First-principles data

| formula | space group | theory | remark | result |
|---|---|---|---|---|
| Y5SiBi4 | I4/m | r²SCAN+rVV10 | - | ρλ along the worst axis 37.1 ×10⁻¹⁶ Ω m² |
| SrNiPdIn5 | Imm2 | r²SCAN | metallic, and in good metals electrons carry most of the heat | bulk-to-shear modulus ratio 2.03; speed of sound (longitudinal) 3.80 km/s; transverse elastic wave velocity v_t 2.07 km/s; mean sound velocity v_m 2.31 km/s; characteristic Debye temperature Θ 242 K; minimum lattice thermal conductivity 0.55 W/mK |